## gas-phase reaction AuCl(SMe2) → AuCl + Me2S
a collision-limit estimate on ωB97M-V//PBE0-D3(BJ) results
remark: not checked against measurements
common logarithm of an upper bound on the high-pressure-limit rate constant in s⁻¹ at 200 °C: -4.6
common logarithm of an upper bound on the high-pressure-limit rate constant in s⁻¹ at 300 °C: -0.7
common logarithm of an upper bound on the high-pressure-limit rate constant in s⁻¹ at 400 °C: 2.0

## gas-phase reaction Ta(NEt)(OH)3 → Ta(NEt)(OH)2 + OH
a collision-limit estimate on ωB97M(2)//PBE0-D3(BJ) results
remark: not checked against measurements
common logarithm of an upper bound on the high-pressure-limit rate constant in s⁻¹ at 200 °C: -38.8
common logarithm of an upper bound on the high-pressure-limit rate constant in s⁻¹ at 300 °C: -28.8
common logarithm of an upper bound on the high-pressure-limit rate constant in s⁻¹ at 400 °C: -21.9

## gas-phase reaction SnH3Ph → SnH3 + Ph
a collision-limit estimate on PBE0-D3(BJ) results
remark: not checked against measurements
common logarithm of an upper bound on the high-pressure-limit rate constant in s⁻¹ at 200 °C: -16.9
common logarithm of an upper bound on the high-pressure-limit rate constant in s⁻¹ at 300 °C: -10.9
common logarithm of an upper bound on the high-pressure-limit rate constant in s⁻¹ at 400 °C: -6.7

## gas-phase reaction SnMe3(dmae) → SnMe3 + dmae, dmae: 2-dimethylaminoethoxo
a collision-limit estimate on r2SCAN-D4//PBE0-D3(BJ) results
remark: not checked against measurements
common logarithm of an upper bound on the high-pressure-limit rate constant in s⁻¹ at 200 °C: -13.6
common logarithm of an upper bound on the high-pressure-limit rate constant in s⁻¹ at 300 °C: -7.7
common logarithm of an upper bound on the high-pressure-limit rate constant in s⁻¹ at 400 °C: -3.6

## gas-phase reaction GeH2F2 → GeHF2 + H
a collision-limit estimate on PBE0-D3(BJ) results
remark: not checked against measurements
common logarithm of an upper bound on the high-pressure-limit rate constant in s⁻¹ at 200 °C: -19.9
common logarithm of an upper bound on the high-pressure-limit rate constant in s⁻¹ at 300 °C: -13.4
common logarithm of an upper bound on the high-pressure-limit rate constant in s⁻¹ at 400 °C: -8.8

## gas-phase reaction Se(hmds)2 → Se(hmds) + hmds, hmds: bis(trimethylsilyl)amido
a collision-limit estimate on ωB97M-V//PBE0-D3(BJ) results
remark: not checked against measurements
common logarithm of an upper bound on the high-pressure-limit rate constant in s⁻¹ at 200 °C: -3.3
common logarithm of an upper bound on the high-pressure-limit rate constant in s⁻¹ at 300 °C: 1.2
common logarithm of an upper bound on the high-pressure-limit rate constant in s⁻¹ at 400 °C: 4.4

## gas-phase reaction [Zn(OEt)2]2 → 2 Zn(OEt)2
a collision-limit estimate on ωB97M-V//PBE0-D3(BJ) results
remark: not checked against measurements
common logarithm of an upper bound on the high-pressure-limit rate constant in s⁻¹ at 200 °C: 0.5
common logarithm of an upper bound on the high-pressure-limit rate constant in s⁻¹ at 300 °C: 3.8
common logarithm of an upper bound on the high-pressure-limit rate constant in s⁻¹ at 400 °C: 6.2

## the gas-phase reaction TaCl2(NMe2)3 → TaCl2(NMe2)2 + NMe2
a collision-limit estimate on CCSD(T)//PBE0-D3(BJ) results
remark: not checked against measurements
common logarithm of an upper bound on the high-pressure-limit rate constant in s⁻¹ at 200 °C: -13.0
common logarithm of an upper bound on the high-pressure-limit rate constant in s⁻¹ at 300 °C: -7.4
common logarithm of an upper bound on the high-pressure-limit rate constant in s⁻¹ at 400 °C: -3.5

## gas-phase reaction CCl → C + Cl
a collision-limit estimate on ωB97M(2)//PBE0-D3(BJ) results
remark: not checked against measurements
common logarithm of an upper bound on the high-pressure-limit rate constant in s⁻¹ at 200 °C: -28.5
common logarithm of an upper bound on the high-pressure-limit rate constant in s⁻¹ at 300 °C: -20.8
common logarithm of an upper bound on the high-pressure-limit rate constant in s⁻¹ at 400 °C: -15.5

## gas-phase reaction AsMe2(iPr) → AsMe2 + iPr
a collision-limit estimate on ωB97M-V//PBE0-D3(BJ) results
remark: not checked against measurements
common logarithm of an upper bound on the high-pressure-limit rate constant in s⁻¹ at 200 °C: -7.3
common logarithm of an upper bound on the high-pressure-limit rate constant in s⁻¹ at 300 °C: -2.6
common logarithm of an upper bound on the high-pressure-limit rate constant in s⁻¹ at 400 °C: 0.8

## gas-phase reaction [Zr(NCO)4]2 → 2 Zr(NCO)4
a collision-limit estimate on r2SCAN-D4//PBE0-D3(BJ) results
remark: not checked against measurements
common logarithm of an upper bound on the high-pressure-limit rate constant in s⁻¹ at 200 °C: 8.4
common logarithm of an upper bound on the high-pressure-limit rate constant in s⁻¹ at 300 °C: 10.2
common logarithm of an upper bound on the high-pressure-limit rate constant in s⁻¹ at 400 °C: 11.4

## gas-phase reaction Mg(tBu)Cl → MgCl + tBu
a collision-limit estimate on ωB97M-V//PBE0-D3(BJ) results
remark: not checked against measurements
common logarithm of an upper bound on the high-pressure-limit rate constant in s⁻¹ at 200 °C: -3.9
common logarithm of an upper bound on the high-pressure-limit rate constant in s⁻¹ at 300 °C: 0.1
common logarithm of an upper bound on the high-pressure-limit rate constant in s⁻¹ at 400 °C: 2.9

## gas-phase reaction SiF4 → SiF3 + F
a collision-limit estimate on r2SCAN-D4//PBE0-D3(BJ) results
remark: not checked against measurements
common logarithm of an upper bound on the high-pressure-limit rate constant in s⁻¹ at 200 °C: -55.0
common logarithm of an upper bound on the high-pressure-limit rate constant in s⁻¹ at 300 °C: -42.3
common logarithm of an upper bound on the high-pressure-limit rate constant in s⁻¹ at 400 °C: -33.3

## gas-phase reaction Zr(NCO)4 → Zr(NCO)3 + NCO
a collision-limit estimate on CCSD(T)//PBE0-D3(BJ) results
remark: not checked against measurements
common logarithm of an upper bound on the high-pressure-limit rate constant in s⁻¹ at 200 °C: -35.5
common logarithm of an upper bound on the high-pressure-limit rate constant in s⁻¹ at 300 °C: -25.9
common logarithm of an upper bound on the high-pressure-limit rate constant in s⁻¹ at 400 °C: -19.2

## gas-phase reaction GeCl3(NCO) → GeCl3 + NCO
a collision-limit estimate on r2SCAN-D4//PBE0-D3(BJ) results
remark: not checked against measurements
common logarithm of an upper bound on the high-pressure-limit rate constant in s⁻¹ at 200 °C: -21.1
common logarithm of an upper bound on the high-pressure-limit rate constant in s⁻¹ at 300 °C: -14.2
common logarithm of an upper bound on the high-pressure-limit rate constant in s⁻¹ at 400 °C: -9.4

## gas-phase reaction [AlMe2Br]2 → 2 AlMe2Br
a collision-limit estimate on r2SCAN-D4//PBE0-D3(BJ) results
remark: not checked against measurements
common logarithm of an upper bound on the high-pressure-limit rate constant in s⁻¹ at 200 °C: 5.8
common logarithm of an upper bound on the high-pressure-limit rate constant in s⁻¹ at 300 °C: 8.1
common logarithm of an upper bound on the high-pressure-limit rate constant in s⁻¹ at 400 °C: 9.6

## gas-phase reaction TeH(SiH3) → TeH + SiH3
a collision-limit estimate on CCSD(T)//PBE0-D3(BJ) results
remark: not checked against measurements; spin-orbit coupling is treated only roughly
common logarithm of an upper bound on the high-pressure-limit rate constant in s⁻¹ at 200 °C: -11.8
common logarithm of an upper bound on the high-pressure-limit rate constant in s⁻¹ at 300 °C: -6.8
common logarithm of an upper bound on the high-pressure-limit rate constant in s⁻¹ at 400 °C: -3.4

## gas-phase reaction Hf(NH2)(OMe)3 → Hf(OMe)3 + NH2
a collision-limit estimate on ωB97M(2)//PBE0-D3(BJ) results
remark: not checked against measurements
common logarithm of an upper bound on the high-pressure-limit rate constant in s⁻¹ at 200 °C: -28.1
common logarithm of an upper bound on the high-pressure-limit rate constant in s⁻¹ at 300 °C: -19.9
common logarithm of an upper bound on the high-pressure-limit rate constant in s⁻¹ at 400 °C: -14.1

## the gas-phase reaction Si(OMe)3(OiPr) → Si(OMe)2(OiPr) + OMe
a collision-limit estimate on ωB97M(2)//PBE0-D3(BJ) results
remark: not checked against measurements
common logarithm of an upper bound on the high-pressure-limit rate constant in s⁻¹ at 200 °C: -37.8
common logarithm of an upper bound on the high-pressure-limit rate constant in s⁻¹ at 300 °C: -27.7
common logarithm of an upper bound on the high-pressure-limit rate constant in s⁻¹ at 400 °C: -20.7

## gas-phase reaction Hf(NMe2)3(OEt) → Hf(NMe2)2(OEt) + NMe2
a collision-limit estimate on ωB97M(2)//PBE0-D3(BJ) results
remark: not checked against measurements
common logarithm of an upper bound on the high-pressure-limit rate constant in s⁻¹ at 200 °C: -24.0
common logarithm of an upper bound on the high-pressure-limit rate constant in s⁻¹ at 300 °C: -16.5
common logarithm of an upper bound on the high-pressure-limit rate constant in s⁻¹ at 400 °C: -11.1

## the gas-phase reaction BMe2(dmp) → BMe2 + dmp, dmp: 3-dimethylaminopropyl
a collision-limit estimate on ωB97M(2)//PBE0-D3(BJ) results
remark: not checked against measurements
common logarithm of an upper bound on the high-pressure-limit rate constant in s⁻¹ at 200 °C: -32.0
common logarithm of an upper bound on the high-pressure-limit rate constant in s⁻¹ at 300 °C: -22.5
common logarithm of an upper bound on the high-pressure-limit rate constant in s⁻¹ at 400 °C: -15.8

## gas-phase reaction Sr(guan)2 → Sr(guan) + guan, guan: N,N'-diisopropyl-2-dimethylamidoguanidinato
a collision-limit estimate on r2SCAN-D4//PBE0-D3(BJ) results
remark: not checked against measurements
common logarithm of an upper bound on the high-pressure-limit rate constant in s⁻¹ at 200 °C: -19.4
common logarithm of an upper bound on the high-pressure-limit rate constant in s⁻¹ at 300 °C: -12.2
common logarithm of an upper bound on the high-pressure-limit rate constant in s⁻¹ at 400 °C: -7.2

## the gas-phase reaction CrO2(NH2)2 → CrO2(NH2) + NH2
a collision-limit estimate on ωB97M(2)//PBE0-D3(BJ) results
remark: not checked against measurements
common logarithm of an upper bound on the high-pressure-limit rate constant in s⁻¹ at 200 °C: -15.5
common logarithm of an upper bound on the high-pressure-limit rate constant in s⁻¹ at 300 °C: -9.7
common logarithm of an upper bound on the high-pressure-limit rate constant in s⁻¹ at 400 °C: -5.6

## gas-phase reaction [TaCl5]2 → 2 TaCl5
a collision-limit estimate on PBE0-D3(BJ) results
remark: not checked against measurements; at the collision or kT/h limit
common logarithm of an upper bound on the high-pressure-limit rate constant in s⁻¹ at 300 °C: 13.1